Calculated properties

Task: estimate the PET-OMAD-S (machine-learned potential) result for Li1 Mo1 Ta2 [Fm-3m, cubic].
Answer: formation energy 0.18 eV/atom

Task: estimate the GGA-PBE result for Al1 Ga2 In1 O6 [Cm, monoclinic] (ε_biax = +2% in the (010) plane).
Answer: longest distance from Al to its first shell of neighbours 1.835 Å and strain normal to the (010) plane -1.074 %

Q: What does r²SCAN give for PbZrO3 [Amm2] (+1.6% biaxial strain in the (001) plane) (remark: doubtful)?
A: The energy relative to the unstrained cell is 5.972 meV/atom.

Task: estimate the HSE06+D3(BJ)-ATM+SOC result for zinc-blende gallium antimonide [F-43m, cubic].
Answer: calculated band gap 0.67 eV
As measured, GaSb (F-43m) has a band gap of 0.72 eV (cubic, 300 K).

Task: estimate the GGA-PBE result for B2 MgAg [Pm-3m, cubic] (remark: without LO-TO splitting).
Answer: highest zone-center phonon frequency 210 cm-1

Task: estimate the r2SCAN+D3(BJ) result for Al4 As1 B4 N7 [Pmm2, orthorhombic].
Answer: lattice constant a 2.889 Å, lattice constant b 13.40 Å, lattice constant c 5.151 Å, density 2.699 g/cm³ and mean distance to the nearest neighbour 1.606 Å

Q: What does PET-OMat-S (machine-learned potential) give for Bi2 Co2 Nb1 Sc1 [R3m, rhombohedral] (remark: without LO-TO splitting)?
A: The highest zone-center phonon frequency is 256 cm-1.

Task: estimate the r²SCAN result for F2 Ge1 O4 V2 [Pnma, orthorhombic] (ε_biax = +2% in the (100) plane).
Answer: net magnetic moment 0.44 μB/atom